Cu substituting for Si at the Σ5 (001) twist grain boundary in diamond-cubic Si, charge state q = 0, one solute per 1.48 nm² of boundary | PBEsol (remark: not checked against measurements) | segregation energy from a substitutional site in bulk Si (negative if bound) (most stable site) -1.07 eV